First-principles data

- Y2NiZnO6 (yttrium nickel zinc oxide) (space group R-3): CHGNet 0.3.0 (machine-learned potential) second-order elastic constant C44 46.77 GPa, isotropic Poisson ratio (VRH) 0.369, polycrystalline longitudinal sound velocity 6.072 km s⁻¹, S-wave velocity of the polycrystalline material 2.765 km s⁻¹, θD from the mean sound velocity 416.1 K
- intermetallic Ca3ZrPd4 (space group P4/mmm): MACE-MPA-0 (machine-learned potential) second-order elastic constant C44 28.43 GPa, isotropic Poisson ratio (VRH) 0.312, polycrystalline longitudinal sound velocity 3.998 km s⁻¹, S-wave velocity of the polycrystalline material 2.091 km s⁻¹, θD from the mean sound velocity 250.9 K
- Ti4AlGeN2 (space group P-6m2): PET-OMat-S (machine-learned potential) second-order elastic constant C44 116.7 GPa, isotropic Poisson ratio (VRH) 0.239, polycrystalline longitudinal sound velocity 7.444 km s⁻¹, S-wave velocity of the polycrystalline material 4.357 km s⁻¹, θD from the mean sound velocity 610.0 K
- intermetallic Ba3Mg2In7 (space group R-3m): PET-OMat-S (machine-learned potential) second-order elastic constant C44 20.18 GPa, isotropic Poisson ratio (VRH) 0.199, polycrystalline longitudinal sound velocity 3.366 km s⁻¹, S-wave velocity of the polycrystalline material 2.064 km s⁻¹, θD from the mean sound velocity 217.2 K
- intermetallic Ti2Pt3Zn2 (space group R-3m): SevenNet-0 (machine-learned potential) second-order elastic constant C44 7.18 GPa, isotropic Poisson ratio (VRH) 0.435, polycrystalline longitudinal sound velocity 3.511 km s⁻¹, S-wave velocity of the polycrystalline material 1.190 km s⁻¹, θD from the mean sound velocity 158.2 K
- ScNi6Si6 (space group P6/mmm): SevenNet-0 (machine-learned potential) second-order elastic constant C44 54.35 GPa, isotropic Poisson ratio (VRH) 0.339
- BaSrSn2N4 (space group I-4): DFT (PBEsol) second-order elastic constant C44 44.87 GPa, isotropic Poisson ratio (VRH) 0.346, polycrystalline longitudinal sound velocity 4.549 km s⁻¹, S-wave velocity of the polycrystalline material 2.205 km s⁻¹, θD from the mean sound velocity 284.2 K
- intermetallic DyAu2Al2 (space group P4/nmm): PET-OMat-S (machine-learned potential) second-order elastic constant C44 35.43 GPa, isotropic Poisson ratio (VRH) 0.387, polycrystalline longitudinal sound velocity 3.594 km s⁻¹, S-wave velocity of the polycrystalline material 1.541 km s⁻¹, θD from the mean sound velocity 191.8 K